Q: What does DFT (r2SCAN) give for CaIn2S4 [Cccm] (on the lattice of CaGa2S4)?
A: The average distance from each atom to its closest neighbor is 2.466 Å and the mean distance d_avg of the 4 nearest atoms from the In site is 2.453 Å.

Task: estimate the DFT (r2SCAN) result for WC-type molybdenum mononitride (+0.75% shear strain between [1-100] and [11-20]).
Answer: average distance from each atom to its closest neighbor 2.175 Å, smallest first-neighbour distance of nitrogen 2.175 Å and longest N–X distance (X = first-shell neighbor) 2.182 Å

Q: What does hybrid DFT (HSE06) give for AsO3Y [#160] (on the lattice of InAsO3)?
A: The average distance from each atom to its closest neighbor is 1.843 Å and the mean distance d_avg of the 6 nearest atoms from the Y site is 2.206 Å.

Q: What does r²SCAN+D3(BJ) give for 1T-hafnium disulfide [#164] (+1.5% shear strain between [1-100] and [11-20])?
A: The average distance from each atom to its closest neighbor is 2.534 Å, the smallest first-neighbour distance of sulfur is 2.534 Å and the longest S–X distance (X = first-shell neighbor) is 2.547 Å.

Q: What does DFT (r2SCAN) give for Mg3O5Sr2 [#71] (+1.6% uniaxial strain along [001], other dimensions held)?
A: The average distance from each atom to its closest neighbor is 2.160 Å, the smallest first-neighbour distance of strontium is 2.647 Å and the longest Sr–X distance (X = first-shell neighbor) is 2.754 Å.

Q: What does DFT (r2SCAN) give for Cu4MgSc [#216] (+2% uniaxial strain along [111], other dimensions held)?
A: The average distance from each atom to its closest neighbor is 2.618 Å, the smallest first-neighbour distance of copper is 2.467 Å and the longest Cu–X distance (X = first-shell neighbor) is 2.520 Å.

Q: What does DFT (r2SCAN) give for AlTaO4 (aluminum tantalate) [#216] (on the lattice of GaTaO4)?
A: The average distance from each atom to its closest neighbor is 1.801 Å and the mean distance d_avg of the 4 nearest atoms from the Al site is 1.789 Å.

Task: estimate the r²SCAN+rVV10 result for S2Se4Ti3 [#164] (on the lattice of Ge3S2Se4).
Answer: average distance from each atom to its closest neighbor 2.518 Å and mean distance d_avg of the 6 nearest atoms from the Ti site 2.518 Å

Q: What does DFT (r2SCAN) give for BaLi2PSb [#107] (on the lattice of Li2BaAsP)?
A: The average distance from each atom to its closest neighbor is 2.693 Å and the mean distance d_avg of the 5 nearest atoms from the Sb site is 2.648 Å.

Q: What does DFT (r2SCAN) give for D1a MoNi4 (+3% biaxial strain in the (001) plane, other dimensions held)?
A: The average distance from each atom to its closest neighbor is 2.551 Å, the smallest first-neighbour distance of molybdenum is 2.551 Å and the longest Mo–X distance (X = first-shell neighbor) is 2.613 Å.

Task: estimate the DFT (r2SCAN) result for AgBeNaSe4Si [#82] (-2.4% uniaxial strain along [110], other dimensions held).
Answer: average distance from each atom to its closest neighbor 2.346 Å, smallest first-neighbour distance of silver 2.689 Å and longest Ag–X distance (X = first-shell neighbor) 2.727 Å

Task: estimate the DFT (r2SCAN) result for KNa2O4Sb [#121] (on the lattice of RbNa2SbO4).
Answer: average distance from each atom to its closest neighbor 2.121 Å and mean distance d_avg of the 8 nearest atoms from the K site 3.014 Å